DFT results

[HSE06 on r2SCAN geometries] low-density amorphous structure of InGaZnO₄ at 4.75 grams per cubic centimetre, O atom (bonded to 1 In and 2 Zn at 1.91 to 2.08 Å), quenched, defect-free, sample ID 8 (remark: such values missed their lab check; a learned potential made the glass): C_Q(¹⁷O) = 6.21 MHz